DFT results

Within PBE, the (010) facet of ordered Ta0.5Nb0.5As0.5P0.5 [No. 44] (d_slab = 6.9 Å) is found to have an average nearest-neighbor distance of 2.520 Å, a distance between the top and bottom atomic planes of the slab of 5.634 Å and a shortest interatomic distance of 2.486 Å.